[rev-vdW-DF2] a 4-atom Ni cluster on bare β-Si3N4(0001), lowest form found, unreacted with the surface (remark: the same calculation in r2SCAN+rVV10 missed its lab check; the program warned about an electronic state; the surface is metastable, as it has a lower form): cluster binding energy per atom with respect to atoms in vacuum (> 0 if bound) = 4.59 eV
[PBEsol] a 4-atom Sn cluster on α-cristobalite SiO2(101) with 4.9 F per nm², lowest form found, unreacted with the surface (remark: the same calculation in r2SCAN+rVV10 missed its lab check; the program warned about an electronic state): cluster binding energy per atom with respect to atoms in vacuum (> 0 if bound) = 2.53 eV
[PBEsol] monolayer MoS₂ with an adsorbed Nb_6 cluster, lowest-energy geometry found, no chemical reaction with the support (remark: the same calculation in r2SCAN+rVV10 missed its lab check; the program warned about an electronic state): cluster binding energy per atom with respect to atoms in vacuum (> 0 if bound) = 5.63 eV
[rev-vdW-DF2] Ni_5 cluster on graphene, lowest-energy geometry found, no chemical reaction with the support (remark: the same calculation in r2SCAN+rVV10 missed its lab check; the program warned about an electronic state): cluster binding energy per atom with respect to atoms in vacuum (> 0 if bound) = 2.76 eV
[r2SCAN+rVV10] a 4-atom Bi cluster on Si(111), with one H on each top Si atom, lowest form found, unreacted with the surface (remark: this method missed its lab check): cluster binding energy per atom with respect to atoms in vacuum (> 0 if bound) = 2.07 eV, energy cost of dividing into two surface-bound clusters with 2 and 2 atoms = 3.29 eV
[PBEsol] a 2-atom Pt cluster on Ru(0001), lowest form found, unreacted with the surface (remark: the same calculation in r2SCAN+rVV10 missed its lab check; the program warned about an electronic state): cluster binding energy per atom with respect to atoms in vacuum (> 0 if bound) = 5.98 eV
[r2SCAN+rVV10] TiN(100)-supported Pd_4 cluster (bare support), lowest-energy geometry found, no chemical reaction with the support (remark: this method missed its lab check): cluster binding energy per atom with respect to atoms in vacuum (> 0 if bound) = 3.48 eV, energy cost of dividing into two surface-bound clusters with 2 and 2 atoms = 1.30 eV
[rev-vdW-DF2] GaN(10-10)-supported Pt_2 cluster (bare support), lowest-energy geometry found, no chemical reaction with the support (remark: the same calculation in r2SCAN+rVV10 missed its lab check; the program warned about an electronic state): cluster binding energy per atom with respect to atoms in vacuum (> 0 if bound) = 4.26 eV
[HSE06+D3(BJ)//r2SCAN+rVV10] monolayer WSe₂ with an adsorbed Re_6 cluster, lowest-energy geometry found, no chemical reaction with the support (remark: the same calculation in r2SCAN+rVV10 missed its lab check): cluster binding energy per atom with respect to atoms in vacuum (> 0 if bound) = 4.12 eV
[HSE06+D3(BJ)//r2SCAN+rVV10] monolayer MoTe₂ with an adsorbed W_6 cluster, lowest-energy geometry found, no chemical reaction with the support (remark: the same calculation in r2SCAN+rVV10 missed its lab check; rests on an intact structure that is metastable against reacting with the surface): cluster binding energy per atom with respect to atoms in vacuum (> 0 if bound) = 4.97 eV, energy cost of dividing into two surface-bound clusters with 4 and 2 atoms = 6.15 eV
[rev-vdW-DF2] Ni_5 supported on hydroxylated α-Al₂O₃ (0001) with 15.3 bridging OH/nm², lowest-energy geometry found, no chemical reaction with the support (remark: the same calculation in r2SCAN+rVV10 missed its lab check; may include a change of the surface itself; a much lower form may have been missed; the program warned about an electronic state; a cluster changed between flat and heaped in this method; the flat form isn't level): cluster binding energy per atom with respect to atoms in vacuum (> 0 if bound) = 2.77 eV
[PBEsol] a 5-atom Nb cluster on W(110), lowest form found, unreacted with the surface (remark: the same calculation in r2SCAN+rVV10 missed its lab check; the program warned about an electronic state): cluster binding energy per atom with respect to atoms in vacuum (> 0 if bound) = 7.59 eV
[rev-vdW-DF2] Pt_3 on 2D hexagonal BN (monolayer), lowest-energy geometry found, no chemical reaction with the support (remark: the same calculation in r2SCAN+rVV10 missed its lab check; the program warned about an electronic state): cluster binding energy per atom with respect to atoms in vacuum (> 0 if bound) = 3.15 eV
[rev-vdW-DF2] Ni_2 cluster on the clean m-HfO₂(-111) surface, lowest-energy geometry found, no chemical reaction with the support (remark: the same calculation in r2SCAN+rVV10 missed its lab check; the program warned about an electronic state): cluster binding energy per atom with respect to atoms in vacuum (> 0 if bound) = 2.85 eV
[PBEsol] Sn4/Cu(100), lowest-energy geometry found, no chemical reaction with the support (remark: the same calculation in r2SCAN+rVV10 missed its lab check; the program warned about an electronic state): cluster binding energy per atom with respect to atoms in vacuum (> 0 if bound) = 4.30 eV
[HSE06+D3(BJ)//r2SCAN+rVV10] monolayer MoSe₂ with an adsorbed W_6 cluster, lowest-energy geometry found, no chemical reaction with the support (remark: the same calculation in r2SCAN+rVV10 missed its lab check): cluster binding energy per atom with respect to atoms in vacuum (> 0 if bound) = 4.89 eV
[PBEsol] Pt cluster with 2 atoms on Pt(111), lowest-energy geometry found, no chemical reaction with the support (remark: the same calculation in r2SCAN+rVV10 missed its lab check; the program warned about an electronic state): cluster binding energy per atom with respect to atoms in vacuum (> 0 if bound) = 5.21 eV
[HSE06+D3(BJ)//r2SCAN+rVV10] a 6-atom Au cluster on monolayer 1T-HfS2, lowest form found, unreacted with the surface (remark: the same calculation in r2SCAN+rVV10 missed its lab check; the flat form isn't level): cluster binding energy per atom with respect to atoms in vacuum (> 0 if bound) = 2.31 eV, energy cost of dividing into two surface-bound clusters with 4 and 2 atoms = 1.66 eV
[PBEsol] a 3-atom Pt cluster on monolayer 1T-SnS2, lowest form found, including any reaction with the surface (remark: the same calculation in r2SCAN+rVV10 missed its lab check; it reacts with the surface, and a lower structure may well be missing; the program warned about an electronic state): cluster binding energy per atom with respect to atoms in vacuum (> 0 if bound) = 6.22 eV